Computed values

- Ru7B3 in P6_3mc, no. 186: DFT-LDA magnetization M 0.00 μ_B/atom
- YCl in R-3m, no. 166: r²SCAN+D4 (remark: the magnetic order is undecided) magnetization M 0.43 μ_B/atom
- Cs2HfF6 in P-3m1, no. 164: HSE magnetization M 0.00 μ_B/atom
- Cs2HoF5 in Pnma, no. 62: r²SCAN+rVV10 (remark: 4f moments left out) magnetization M 0.00 μ_B/atom
- ZnMnGeO4 in R-3, no. 148: HSE magnetization M 0.00 μ_B/atom
- Ca3Be2Si4 in P-62m, no. 189: r²SCAN magnetization M 0.00 μ_B/atom
- Zn2NCl in Pna21: r²SCAN magnetization M 0.00 μ_B/atom
- Ca12ThTi11(BO3)24 in P-1, no. 2: r²SCAN magnetization M 0.00 μ_B/atom